DFT results

| Compound | Space group | Method | Remark | Energy of mixing from Sc2Cd and Sc2Ag in the I4/mmm structure [meV/atom] |
|---|---|---|---|---|
| Ag3CdSc8 | C2/m | r²SCAN-L | doubtful: it includes the strain energy of another functional's geometry | 8.062 |
| Sc8Cd3Ag | C2/m | r²SCAN-L | doubtful: it includes the strain energy of another functional's geometry | 9.447 |